DFT results

## monoclinic Mo₂P₃As (Cm), neutral As antisite on the P site (next to 1 As and 4 Mo), calculated in a cell of 36 atoms
r2SCAN results
average outward relaxation of the first-neighbor shell around the defect: 0.052 Å
maximum host-atom displacement: 0.129 Å

## orthorhombic CaLa₂Pt₂PdSn₃(1 1 0) surface (Amm2), d_slab = 7.9 Å
PET-OMat-S (machine-learned potential) results
surface energy γ: 1.0 J m-2

## tetragonal BaMg₂AgGa (I4mm), neutral Ag antisite on the Ga site, calculated in a cell of 25 atoms
MS-B86bl results
average DOS within approximately ±0.4 eV of the Fermi level: 0.645 states/eV per atom

## perovskite RbCuF₃ (I4/mcm)
HSE03 results
calculated band gap: 0.0 eV

## tetragonal NbPt₃ (I4/mmm), Pd at the Pt position (site 1 of 2), 3.7% Pd substitution
r2SCAN results
average DOS within approximately ±0.4 eV of the Fermi level: 0.505 states/eV per atom

## Nb₄W₃, thin film exposing the (0001) face, slab thickness ca. 13 Å, Miller indices {111} in the underlying cubic lattice, V substitution at the outermost W positions
HSE06 results
remark: doubtful: the result may owe much to the strain of another method's geometry
average DOS within approximately ±0.2 eV of the Fermi level: 0.496 states/eV per atom
spin polarisation in the vicinity of the Fermi level: 22.33 %
largest on-site spin moment: 2.107 μ_B

## δ-Al₃Ni₂, Co at the Ni position, 1/18 substitution
r²SCAN+rVV10 results
average DOS within approximately ±0.4 eV of the Fermi level: 0.278 states/eV per atom

## Ru3Ga2Al (Cmmm), (010) surface, 19.0 Å film
r2SCAN results
average DOS within approximately ±0.2 eV of the Fermi level: 0.903 states/eV per atom

## CaCd3O4 (P4/mmm), Sb substituting for Cd (site 2 of 2), 16.7% Sb
PBEsol results
average DOS within approximately ±0.4 eV of the Fermi level: 0.119 states/eV per atom

## rhombohedral SrMg₂Zn₂Ge₂ (R3̄m), Sb at the Ge position, 1/8 substitution
PET-OMat-S (machine-learned potential) results
substitution energy: -0.1 eV

## monoclinic Sn₃Ge₈Si (Cm), neutral Sn self-interstitial, 36-atom supercell, referenced to the pure elements
LDA results
remark: doubtful
defect formation enthalpy ΔHf: 2.8 eV

## cubic Mg₂AuAg (Fm3̄m)
AM05 results
average DOS within approximately ±0.4 eV of the Fermi level: 0.278 states/eV per atom